BeCP2 (I-42d) | DFT-r2SCAN | bulk elastic modulus 45 GPa
MnRh5 (Cmmm) | MACE-MPA-0 (machine-learned potential) | bulk elastic modulus 236 GPa
VIn4 (Im-3m) | DFT-PBEsol | bulk elastic modulus 67 GPa
Pb3SnO (Pm-3m) | DFT-PBEsol | bulk elastic modulus 62 GPa
Zn3SnPb2As3Sb3 (Cm) | DFT-r2SCAN | bulk elastic modulus 47 GPa
ZrTi3Bi2P2 (P3m1) | PET-MAD-S 1.6 (machine-learned potential) | bulk elastic modulus 105 GPa
TaRuFeIn (F-43m) | DFT-PBEsol | bulk elastic modulus 232 GPa
CoRhNi4Zn2C2 (I4/mmm) | DFT-HSE06 | bulk elastic modulus 222 GPa
La6Sb3PSe2 (C2/m), lattice fixed to that of La6As3PSe2 | DFT-r2SCAN | bulk elastic modulus 90 GPa
YZnSb (P63/mmc) | DFT-PBEsol | bulk elastic modulus 68 GPa
La2ZrSn2 (Immm) | DFT-r2SCAN | bulk elastic modulus 64 GPa
Ti3B2O (C2/m) | DFT-PBEsol | bulk elastic modulus 208 GPa